Computed values

crystal & space group & case & method & remark & result & measured \\
\hline
Ta$_{2}$Zr$_{2}$HfO$_{11}$ & C2, No. 5 & - & r2SCAN & - & bulk elastic modulus 192 GPa & - \\
cubic NiBaO3 & Pn-3 & - & HSE06 & - & E$_{form}$ -1.41 eV atom⁻¹ & - \\
NbTaO$_{3}$F$_{3}$ & R3m, No. 160 & - & PBEsol & - & cell volume per atom 15.5 Å³ per atom & - \\
stannite HgCu$_{2}$GeS$_{4}$ & I-42m, No. 121 & - & HSE06 & - & lattice contribution to the a-axis thermal conductivity at room temperature (HSE06 + BTE) 2.37 W/(m K); lattice thermal conductivity along the b axis at room temperature from the Boltzmann transport equation with HSE06 2.37 W/(m K); κ$_{L}$ along c at room temperature (HSE06, phonon BTE) 1.50 W/(m K); phonon MFP at 50% of cumulative κ$_{L}$ at room temperature from the HSE06 Boltzmann transport equation 84.9 nm; κ$_{L}$,avg (300 K, isotopically pure, BTE, HSE06) 2.10 W/(m K); Γ$_{4ph}$/Γ$_{total}$ of heat-carrying modes (300 K, BTE, HSE06) 28.0 % & - \\
Ca2HBr2F & P-4m2 & start: r²SCAN & GW (G₀W₀@r2SCAN) & - & theoretical bandgap energy 7.13 eV & - \\
ZrRb$_{2}$As$_{2}$ & Ibam, No. 72 & - & an optimally tuned hybrid (PBE-based) & - & tuned amount of Fock exchange in the short range 26.9 %; position variance ⟨r²⟩ − ⟨r⟩² of the tuning Wannier function 3.64 Å² & - \\
SnKSb & R3m, No. 160 & - & HSE06 & - & net spin moment 0.00 Bohr magnetons per atom & - \\
LaGdTi2O7 & P21 & temperature: 300 & Boltzmann equation in r2SCAN+U & - & mean relative phonon linewidth at room temperature (r2SCAN+U) 2.7 %; proportion of κ$_{lat}$ due to intermode phonon tunnelling at room temperature (Boltzmann transport, r²SCAN+U) 24.77 % & - \\
Ta$_{3}$LaO$_{6}$ & P6$_{3}$22, No. 182 & - & HSE06 & without LO-TO splitting & highest optical phonon frequency at Γ 694 1/cm & - \\
NaSi2P3 & Cmc21 & temperature: 300 & r2SCAN & - & largest principal value of the r2SCAN BTE lattice thermal conductivity tensor at room temperature 5.46 W/(m K); Tr(κ$_{L}$)/3 of the isotopically pure material at room temperature (BTE, r2SCAN functional) 4.80 W/(m K); four-phonon (4ph) share of scattering among the phonons responsible for heat transport at room temperature from the Peierls–Boltzmann equation in r2SCAN 13.9 %; MFP below which phonons contribute 50% of κ$_{lat}$ at room temperature (r²SCAN, BTE) 71.8 nm; lattice thermal conductivity along the a axis at room temperature from the Boltzmann transport equation with r2SCAN 4.12 W/(m K); κ$_{lat}$,b (300 K, BTE, r2SCAN) 5.46 W/(m K) & - \\
SnVTi$_{2}$ & P4$_{2}$/mmc, No. 131 & - & LDA & - & cell volume per atom 15.9 Å³ per atom & - \\
Ba3MgAu3 & C2/m & - & r2SCAN & - & net spin moment 0.00 Bohr magnetons per atom & - \\
Ta5Nb3O12 & P321 & - & HSE06 & - & theoretical bandgap energy 0.66 eV & - \\
Ga$_{15}$Pt$_{6}$Sc$_{2}$ & Cmcm, No. 63 & non-spin-polarized & r2SCAN & - & E$_{form}$ -0.69 eV atom⁻¹ & - \\
Mg19BeSe19S & R3m & gap: G0W0, wavelength: 589, thickness: 500 & G₀W₀@r2SCAN & - & one-shot GW gap E$_{g}$ to which the spectrum is adjusted 1.71 eV; theoretical G0W0 band gap 1.71 eV & - \\
TiCuO$_{3}$ & P-1, No. 2 & gap: HSE06, wavelength: 193, thickness: 500 & r2SCAN+U with independent particles and HSE06's gap & - & spread in the absorption edge across light polarizations 0.10 eV; α at λ = 193 nm 79.90 per μm; maximum theoretical power conversion efficiency (PCE) of a solar absorber layer 500 nm thick 0.9 %; independent-particle electronic dielectric constant 5.02; Abbe value 18.7 & - \\
SnGeSi$_{4}$ & P2/m, No. 10 & - & HSE06 & - & lattice contribution to the a-axis thermal conductivity at room temperature (HSE06 + BTE) 20.85 W/(m K); lattice thermal conductivity along the b axis at room temperature from the Boltzmann transport equation with HSE06 28.60 W/(m K); κ$_{L}$ along c at room temperature (HSE06, phonon BTE) 10.11 W/(m K); phonon MFP at 50% of cumulative κ$_{L}$ at room temperature from the HSE06 Boltzmann transport equation 121.2 nm; κ$_{L}$,avg (300 K, isotopically pure, BTE, HSE06) 21.28 W/(m K); Γ$_{4ph}$/Γ$_{total}$ of heat-carrying modes (300 K, BTE, HSE06) 8.5 % & - \\
CeRaN$_{2}$ & Cm, No. 8 & - & r2SCANh & - & theoretical bandgap energy 1.06 eV & - \\
β-MgPd3 & Pm-3m & - & r2SCAN & - & net spin moment 0.00 Bohr magnetons per atom & - \\
Y4Ni3ZrO14 & R-3m & - & r2SCAN+U & - & E$_{form}$ -2.58 eV atom⁻¹ & - \\
ZrTe$_{2}$Br$_{5}$ & C2/m, No. 12 & - & r2SCAN+rVV10 & - & crystal density 4.54 g/cm^3; ΔE vs. competing phases 3 meV per atom; cohesive energy per atom 3.35 eV atom⁻¹ & - \\
Sc3Al8Ge & C2/m & (001) surface & r2SCAN & - & vacuum work function 4.34 eV & - \\
CoAsS & Pmn2$_{1}$, No. 31 & - & HSE06 & - & theoretical bandgap energy 0.81 eV & CoAsS (cobaltite, Pca21): band gap 0.75 eV (298 K) \\
GeTeCl2 & P21/m & - & r2SCAN+rVV10 & - & cell volume per atom 34.5 Å³ per atom & - \\